Compound & Space group & Theory & Result \\
\hline
NaH4F5 & I41/a & r²SCAN & average QTAIM atomic volume of Na 8.6 Å^3; average QTAIM atomic volume of H 0.9 Å^3; average QTAIM atomic volume of F 17.0 Å^3 \\
Li3Co3CrO8 & C2/m & r2SCAN+U & separation of the two highest valence bands in the VBM spin channel 0.00 eV \\
GeSb4Se4 & P-3m1 & r2SCAN+rVV10 & ratio of bulk modulus to shear modulus 1.60; longitudinal speed of sound 3.31 km s⁻¹; shear-wave speed c_s 1.93 km s⁻¹; Debye velocity 2.14 km s⁻¹; Θ_D 212 K; κ_ph,min 0.44 W m-1 K-1 \\
HfTiSbP & P63mc & r²SCAN & lightness (L*) 74; colour parameter a* 2; CIE b* 2; CIE 1976 a,b chroma 2 \\